First-principles data

Ga-doped wurtzite Al0.75Sc0.25N with Ga on 8.33% of cation sites, (0001) film at +2% biaxial strain, one quasi-random Al32Sc12Ga4N48 cell by r²SCAN+rVV10 (remark: not checked against measurements) => lattice parameter a 3.288 Å, c-axis lattice constant 4.919 Å
V_O in amorphous Ga-Zn-O (Ga:Zn = 5:1 at. ratio), 174-atom sample no. 7, Fermi level at the conduction band minimum, against ½O2 by HISS (remark: a learned potential made the glass; not checked against measurements) => lowest defect formation energy over all sites, charge state +2 4.82 eV, lowest defect formation energy over all sites, charge state 0 3.33 eV
Mo(110), with half a layer of O in threefold hollows (2×1), Cl atom (in Cl4Mo; bonded to Mo, and to Mo of the surface) of reacted MoCl5 (split into Cl4Mo (on Mo and O) and Cl (on Mo)), coverage 0.89 per nm² by r²SCAN ΔSCF on r²SCAN+rVV10 geometries (remark: its lab check passed, but had no case like this; other products may be lower) => Cl 2p3/2 core-level binding energy (CLBE, Fermi-level reference, aligned to one measured peak) 198.61 eV
Σ21 (111) twist grain boundary in fcc Au by r2SCAN meta-GGA (remark: not checked against measurements) => ideal work of separation 1.62 J m⁻²